Simulation summary

calcium magnesium oxide (CaMg3O4) (Cmmm, No. 65) by DFT-r2SCAN => net magnetic moment μ 0.00 μB per atom
Fe6GeSb3 (P63/m, No. 176) by DFT-r2SCAN => ρ 7.49 g cm⁻³, decomposition energy ΔE_d (compound minus competing phases) 140 meV/atom, cohesive energy of the solid 3.85 eV per atom, N(E_F) 0.57 per eV per atom
YAlSi (Cmcm) by DFT-r2SCAN => ρ 4.06 g cm⁻³, decomposition energy ΔE_d (compound minus competing phases) 5 meV/atom, N(E_F) 0.28 per eV per atom
lutetium aluminum oxide (LuAlO3) (P63/mmc, No. 194) by DFT-r2SCAN => ρ 7.31 g cm⁻³, cohesive energy of the solid 6.79 eV per atom; vs expt.: LuAlO3 (perovskite, Pnma): density = 8.34 g/cm³ (single crystal)
GaCl2F (P63/m, No. 176) by optB86b-vdW => formation energy -1.68 eV per atom
Ag5CdBeAl5Te12 (C2) by HSEsol => net magnetic moment μ 0.00 μB per atom
TiNa4TeSe3 (Pnma, No. 62), (100) facet by r²SCAN+rVV10 => surface energy γ 0.30 J m⁻²
Al5P3Te3 (Cc, No. 9), (110) facet by DFT-r2SCAN (remark: may be polar) => surface energy γ 0.62 J m⁻²